First-principles data

the reaction SiH3Cl* → SiH3* + Cl* on Si-terminated CoSi2(111) precovered with 3.6 CO per nm², 1.12 nm² cell by RPBE//rev-vdW-DF2 (remark: not checked against measurements) => ΔE_rxn (species adsorbed separately) -0.19 eV
bare Ta(110), reaction OMe* → H2C=O* + H* (ligand's decomposition on a metal; following MeOH → OMe* + H), 1.23 nm² cell by RPBE//r²SCAN+rVV10 (remark: not checked against measurements) => energy of the products relative to the reactants -0.12 eV, reaction energy for forming the product at the most favorable site found -0.46 eV
reaction Ti(N(CH3)2)2Cl* → Ti(N(CH3)2)2* + Cl* on Si/Ti-terminated Ti5Si3(0001) by optB88-vdW//rev-vdW-DF2 (remark: this method puts whole depositions too far uphill; the program warned about an electronic state) => ΔE_rxn (species adsorbed separately) -0.32 eV
clean InN(0001)-(2×2) with In adatoms, reaction NH2N(CH3)2(g) → NH2* + N(CH3)2* (dissociative adsorption; NH2 goes to the In rest atom and N(CH3)2 to the In adatom) at an adatom and the nearest rest atom (bare In and bare In), 1.30 nm² simulation cell by rev-vdW-DF2//r²SCAN+rVV10 (remark: not checked against measurements; its electronic state is in doubt) => reaction energy ΔE, separated reactants → product -2.41 eV
(110) surface of diamond covered with hydrogen except at the reaction site, reaction Br* + H* → HBr(g) (recombinative desorption) at two bonded surface atoms (C-Br and C-H), 1.07 nm² simulation cell by ωB97M-V//r²SCAN+rVV10 (remark: not checked against measurements; the surface rearranged as it relaxed) => ΔE to the non-interacting products (reaction energy) 2.71 eV
amorphous Nb2O5, reaction Nb-O + HCl → Nb-Cl + H-O of one molecule with one Nb-O bond, at one 1.9 Å bond picked as typical, with the attacked Nb bonded to 6 O, and the leaving O to 3 Nb at angles of 106° and 131° to the bond by r²SCAN+rVV10 (remark: this method missed its lab check on reaction energies; a learned potential made the glass; other bonds change too; the search is unsure in glasses with a metal; the molecule falls apart with no barrier; the attacked bond doesn't fully break; includes a lasting rearrangement of the glass) => reaction energy relative to the gas-phase molecule and the pristine glass (negative = exothermic) 0.19 eV
amorphous Al3O3N, reaction Al-O + HBr → Al-Br + H-O of one molecule with one Al-O bond, lowest found in a search over such bonds by r²SCAN+rVV10 (remark: this method missed its lab check on reaction energies; a learned potential made the glass; the search is unsure in glasses with a metal) => reaction energy relative to the gas-phase molecule and the pristine glass (negative = exothermic) 0.78 eV
the reaction CH3CH* + O* → CH3C* + OH* on Rh(100) by rev-vdW-DF2 (remark: not checked against measurements) => ΔE_rxn (species adsorbed separately) -0.84 eV
the reaction HCN* → CH* + N* on Al-terminated D023-ZrAl3(110) by optB88-vdW//rev-vdW-DF2 (remark: not checked against measurements) => ΔE_rxn (species adsorbed separately) -0.99 eV
hydroxylated rutile SnO2(110), with 4.7 terminal OH and 4.7 bridging OH per nm², reaction O-H* + O-Sn(OMe)3* → (O)2Sn(OMe)2* + MeOH (later ligand exchange; following O-H* + Sn(OMe)4 → O-Sn(OMe)3* + MeOH; the grafted Sn is bonded to one O and one OH of the surface), 1.29 nm² cell by r²SCAN+rVV10 (remark: not checked against measurements; sensitive to the slab's thickness; the starting surface has a lower form) => ΔE to the non-interacting products (reaction energy) 1.06 eV, overall reaction energy to separated products, best site found 0.94 eV, reaction energy ΔE before by-product desorption, products adsorbed 0.14 eV, E_des of the gaseous product 0.92 eV
GeS₂ (amorphous), reaction Ge-S + NH3 → Ge-NH2 + H-S of one molecule with one Ge-S bond, lowest obtained in a survey of bonds of the same type by rev-vdW-DF2 on r²SCAN+rVV10 geometries (remark: the same calculation in r2SCAN+rVV10 missed its lab check on reaction energies; a learned potential made the glass; includes a settling of the glass itself) => reaction energy relative to the gas-phase molecule and the pristine glass (negative = exothermic) -0.74 eV
the reaction AlH(Me-amd)* → AlH* + Me-amd* on Co(0001), Me-amd: N,N'-dimethylacetamidinate by r²SCAN+rVV10//rev-vdW-DF2 (remark: this method puts whole depositions too far uphill) => ΔE_rxn (species adsorbed separately) 0.76 eV